Calculated properties

| formula | space group | system | method | remark | result |
|---|---|---|---|---|---|
| otherwise H-covered Si(001)-2×1, with its top layer of Ge | - | band of the symmetric B-H stretch of BH2 bonded to two Ge (one mode per cell) at the reacting site after the step B2H6(g) → BH3* + BH3(g) (at the two atoms of one dimer (bare Ge and bare Ge)), A_cell = 2.4 nm² | r2SCAN+rVV10 | the product may have lower forms | ω_harm 2525 cm-1; anharmonicity-corrected wavenumber (Morse model) 2423 cm-1; harmonic band position after H → D exchange 1820 cm-1 |
| SiO2(101) (α-cristobalite, 4.9 single silanols/nm²) | - | band of the Si-O stretch of O bonded to Hf and Si (mixed with the Hf-O stretch of O bonded to Hf and Si; motion of the slab's own bonds; one mode per cell) at the reacting site after the step O-HfCl3* + H2S → O-HfCl2(SH)* + HCl (earlier: HfCl4 binds at O-H and loses Cl as HCl), A_cell = 1.6 nm² | PBEsol | such values missed their lab check in r2SCAN+rVV10; the product may have lower forms | ω_harm 1008 cm-1 |
| hydroxylated m-HfO2(-111) surface (OH coverage: 2.3 nm⁻² terminal, 2.3 nm⁻² bridging) | - | gain peak (mostly the symmetric C-H stretch of CH3 bonded to O; the higher in wavenumber of 2 such) in the infrared difference spectrum (after less before, reacting groups only, field normal to the surface, 20 cm-1 line width) of the step O-H* + Hf(OMe)4 → O-Hf(OMe)3* + MeOH, A_cell = 1.3 nm² | r2SCAN+rVV10 | such values missed their lab check in r2SCAN+rVV10; the product may have lower forms | ω_harm 2993 cm-1 |
| 2H-tungsten diselenide | - | oxygen dopant on a selenium site (O(Se)), 2H polytype, at the measured lattice, charge 0, C3v symmetry, local vibrational mode: the 2nd highest of 3, 2-fold degenerate | HSE06 | - | harmonic vibrational wavenumber 496 cm-1 |
| gaseous SiHI | - | name: iodosilylene | ωB97X-D3(BJ) | - | harmonic frequency ω_1 (of 3 modes, lowest first) 376 cm-1; harmonic frequency ω_2 (of 3 modes, lowest first) 765 cm-1; harmonic frequency ω_3 (of 3 modes, lowest first) 2086 cm-1 |
| germanium (Ge) | - | hydrogen–hydrogen complex (H(i)–H(i)), at the measured lattice, charge 0, Cs symmetry, local vibrational mode: the 3rd highest of 4, mainly a rattling of the whole H2 molecule | PBEsol | the cell may be too small | harmonic wavenumber for a supercell of 64 lattice sites with single-k-point sampling 685 cm-1 |
| α-alumina | R-3c | zirconium–hydrogen complex (Zr(Al)–H(i)), charge -1, C3 symmetry, local vibrational mode: the highest of 2, mainly a stretch of Zr-H | PBEsol at r2SCAN's lattice | - | harmonic vibrational wavenumber 2280 cm-1 |
| β-Si3N4(0001) with 6.0 NH2 and 6.0 NH per nm² | - | band of the antisymmetric Mo-F stretch of F bonded to Mo (2 modes per cell) at the reacting site after the step N-MoF5* + N2H4 → N-MoF4(NHNH2)* + HF (earlier: MoF6 binds at N-H and loses F as HF; one surface proton had also moved), 1.5 nm² cell | PBEsol | such values missed their lab check in r2SCAN+rVV10; the product may have lower forms; less sure, as it couples to atoms that were held | intensity-weighted band center in the harmonic approximation 490 cm-1 |
| gallium nitride (GaN) | - | cadmium–hydrogen complex (Cd(Ga)–H(i)), charge 0, Cs symmetry, local vibrational mode: the 2nd highest of 4, a bend or wag of H across its bond to N | PBEsol at r2SCAN's lattice | - | harmonic vibrational wavenumber 987 cm-1 |
| 4H-silicon carbide | - | interstitial nitrogen (N(i)), 4H polytype, charge 0, Cs symmetry, local vibrational mode: the 3rd highest of 4 | r2SCAN | - | harmonic vibrational wavenumber 1045 cm-1; ν̃_harm (¹⁴N → ¹⁵N at the defect's N) 1019 cm-1 |
| bare Ru(0001) | - | loss peak (mostly the C-H stretch of CH2 bonded to C and three Ru; the higher in wavenumber of 2 such) in the infrared difference spectrum (after less before, reacting groups only, field normal to the surface, 20 cm-1 line width) of the step Et* + H* → C2H6 (earlier: C2H6 dissociates at a bond to H), 1.0 nm² cell | r2SCAN+rVV10 | such values missed their lab check in r2SCAN+rVV10; the product may have lower forms | ω_harm 2403 cm-1 |
| monoclinic ZrO2 | P21/c | La on Zr's site next to interstitial H, charge 0, C1 symmetry, local vibrational mode: the 2nd highest of 2, a bend or wag of H across its bond to O | r2SCAN | the structure may be metastable in r2SCAN | harmonic vibrational wavenumber 1101 cm-1; harmonic LVM frequency with one ¹⁶O located 0.98 Å from the defect H replaced by ¹⁸O 1099 cm-1 |